Simulation summary

- amorphous oxide with a metal composition of In:Ga:Zn = 1:3:2, O atom (bonded to 2 In, 1 Ga and 1 Zn; 3.23 Å from the defect) at an O vacancy holding two H (charge +2; as one H on metal and a hydroxyl; the missing O was bonded to 2 In, 1 Ga and 1 Zn; nearest metals Ga at 1.7 Å, In at 2.2 Å, Zn at 2.6 Å, In at 2.7 Å and Ga at 3.7 Å): r2SCAN meta-GGA (remark: not checked against measurements; a learned potential made the glass; without the cell's charged background, about 0.2 eV higher per unit of positive charge; with the core hole its sign may differ) initial-state O 1s binding energy relative to the average for oxygen in the defect-free film 0.38 eV, O 1s binding energy shift in the initial-state approximation, relative to the same atom without the defect 0.12 eV
- amorphous oxide with a metal composition of In:Ga:Zn = 4:1:1, O atom (bonded to 2 In and 1 Ga; 3.32 Å from the defect) at interstitial H (charge +1; as a hydroxyl; nearest metals In at 2.6 Å, Zn at 2.6 Å, In at 2.7 Å, In at 2.8 Å and Ga at 3.2 Å): r2SCAN meta-GGA (remark: not checked against measurements; a learned potential made the glass; without the cell's charged background, about 0.2 eV higher per unit of positive charge; with the core hole its sign may differ) initial-state O 1s binding energy relative to the average for oxygen in the defect-free film 0.01 eV, O 1s binding energy shift in the initial-state approximation, relative to the same atom without the defect 0.06 eV
- amorphous InGaZnO₄ (a-InGaZnO₄), O atom (bonded to 2 In, 1 Ga and 1 Zn; 3.81 Å from the defect) at an O vacancy holding two H (charge +2; as one H on metal and a hydroxyl; the missing O was bonded to 1 In and 2 Ga; nearest metals Ga at 1.9 Å, Ga at 2.1 Å, In at 2.3 Å, Zn at 2.9 Å and Zn at 3.1 Å): r2SCAN meta-GGA (remark: not checked against measurements; a learned potential made the glass; includes a lasting rearrangement of the glass; without the cell's charged background, about 0.2 eV higher per unit of positive charge; with the core hole its sign may differ) initial-state O 1s binding energy relative to the average for oxygen in the defect-free film 0.02 eV, O 1s binding energy shift in the initial-state approximation, relative to the same atom without the defect 0.01 eV
- amorphous oxide with a metal composition of In:Ga:Zn = 1:2:1, O atom (bonded to 1 In and 2 Ga; to 1 In, 2 Ga and 1 Zn without the defect; 1.90 Å from the defect) at interstitial H (charge +1; as a hydroxyl; nearest metals Ga at 2.4 Å, In at 2.6 Å, In at 2.7 Å, In at 2.9 Å and In at 3.0 Å): r2SCAN meta-GGA (remark: not checked against measurements; a learned potential made the glass; without the cell's charged background, about 0.2 eV higher per unit of positive charge; with the core hole its sign may differ) initial-state O 1s binding energy relative to the average for oxygen in the defect-free film 0.06 eV, O 1s binding energy shift in the initial-state approximation, relative to the same atom without the defect 0.00 eV